Calculated properties

YRh4CuGa2 intermetallic [P4/mmm, no. 123], neutral Y vacancy, 32 atoms per supercell / r2SCAN / mean outward NN displacement Δr around the defect: -0.103 angstrom / largest displacement magnitude among host-lattice atoms: 0.114 angstrom